Simulation summary

crystal & space group & case & method & bulk modulus [GPa] & experimental value \\
\hline
InP & - & under 4 GPa pressure & LDA & 89 & InP (zincblende, F-43m) at ambient pressure: bulk modulus = 71.1 GPa (single crystal, 300 K, from measured elastic constants, ultrasonic wave velocities) \\
CdTe & Cmc21 & - & PBEsol & 41 & CdTe (cubic ZnS type, F-43m): bulk modulus = 42 GPa (mean cation polyhedral modulus, equals crystal's by symmetry) \\
K₄IF₃ & Pm3̄m & - & PBE+D3(BJ) & 22 & - \\
WIr₂Ag & P4/mmm & - & PET-MAD-S 1.6 (machine-learned potential) & 194 & - \\
LaGa₂ & P6/mmm & - & PBEsol & 74 & - \\
cubic Na₂S & - & - & PBEsol & 30 & bulk modulus = 49.4 GPa (antifluorite, isothermal, literature value used as model input) \\
LiMgAgSn & F4̄3m & - & LDA & 66 & - \\
magnesite (MgCO3) & R-3c & - & PBEsol & 113 & bulk modulus = 113.8 GPa (calcite type, 298 K, adiabatic, Hill average from measured single-crystal stiffnesses, ultrasonic pulse) \\
LiF & - & - & PBEsol & 75 & bulk modulus = 67.1 GPa \\
CoRh₂Al₃ & P3̄m1 & - & PET-OMAD-S (machine-learned potential) & 188 & - \\
TiVC₂ & P4/mmm & - & PET-OMAD-S (machine-learned potential) & 254 & - \\
HfTaC2 & P4/nmm & - & MACE-MPA-0 (machine-learned potential) & 332 & - \\